Simulation summary

| Compound | Space group | Case | Functional | Remark | Result |
|---|---|---|---|---|---|
| gallium arsenide (GaAs) | F-43m | ordered alloy with Si on 1 of 8 Ga sites, electrically neutral F-43m cell of Ga7SiAs8, shear loading along [11-2] on (111), fully relaxed apart from the imposed shear | r2SCAN meta-GGA | - | relative change in shear-plane spacing at 21% shear strain 0.6 %; relative change in shear-plane spacing at 24.5% shear strain 0.4 %; relative change in shear-plane spacing at 28% shear strain 0.1 %; relative change in shear-plane spacing at 31.5% shear strain -0.2 %; relative change in shear-plane spacing at 35% shear strain -0.5 %; relative change in shear-plane spacing at 38.5% shear strain -0.9 % |
| near-interface V_O, monoclinic ZrO2(001) on amorphous SiO2 | - | 2.6 Å into monoclinic ZrO2 from interface 2, site bonded to 4 Zr | HISS | one site in one model; shallow levels aren't counted | lowest-formation-energy charge state at the VBM of monoclinic ZrO2 2 e; lowest-energy charge state with E_F at the CBM of monoclinic ZrO2 0.00 e |
| gas-phase ligand exchange NbH3Cp2 + SiH2Cl2 → NbH2Cp2Cl + SiH3Cl | - | - | r²SCAN-D4//ωB97X-D3(BJ) | not checked against measurements; part of the path wasn't followed, so the barrier may be higher | activation enthalpy at 298 K relative to the separated reactants on the singlet surface 90.8 kJ/mol |
| addition reaction MoO2(acac)2 + SiH4 → Mo(SiH3O)(acac)2(OH) in the gas phase | - | acac: acetylacetonate | r²SCAN-D4//ωB97X-D3(BJ) (ωB97X-V for some structures) | not checked against measurements | activation enthalpy at 298 K relative to the separated reactants on the singlet surface 103.0 kJ/mol |